harmonic transition-state theory on rev-vdW-DF2 gives the bond-breaking step CHCHC* → CCHC* + hydrogen adatom on rhodium (111) with a preadsorbed CH₃C density of 4.0 nm⁻² (1.01 nm² surface supercell) (remark: this method missed its lab check on clean surfaces' barriers) a log10(kf/s⁻¹) at 200 °C of 7.1, a log10(kf/s⁻¹) at 300 °C of 8.2, a log10(kf/s⁻¹) at 400 °C of 8.9 and a lg(k_rev/s⁻¹) at 300 °C, site-normalised, unit coverages of 7.8.
harmonic transition-state theory on rev-vdW-DF2 gives the reaction Al(CH3)2I* → Al(CH3)2* + I* on Al-terminated Al3Ta(110) (remark: this method missed its lab check on barriers) a log10(kf/s⁻¹) at 200 °C of 9.3, a log10(kf/s⁻¹) at 300 °C of 9.8, a log10(kf/s⁻¹) at 400 °C of 10.1, a lg(k_rev/s⁻¹) at 300 °C, site-normalised, unit coverages of 11.2 and a log10 of the probability of reaction per surface impingement from the gas at 300 °C of 0.0.
harmonic transition-state theory on optB88-vdW//rev-vdW-DF2 gives SiClN(CH₃)₂* → SiN(CH₃)₂* + Cl* on the Mo/Si-terminated (110) surface of tetragonal MoSi₂ (remark: the same calculation in rev-vdW-DF2 missed its lab check on barriers) a log10(kf/s⁻¹) at 200 °C of 10.3, a log10(kf/s⁻¹) at 300 °C of 10.9, a log10(kf/s⁻¹) at 400 °C of 11.4 and a lg(k_rev/s⁻¹) at 300 °C, site-normalised, unit coverages of 10.0.
harmonic transition-state theory on RPBE//rev-vdW-DF2 predicts that the reaction Al(CH3)(Cp)* → Al(Cp)* + CH3* on Al/Ni-terminated NiAl(110) has a log10(kf/s⁻¹) at 200 °C of 8.8, a log10(kf/s⁻¹) at 300 °C of 9.3, a log10(kf/s⁻¹) at 400 °C of 9.7 and a lg(k_rev/s⁻¹) at 300 °C, site-normalised, unit coverages of 8.8.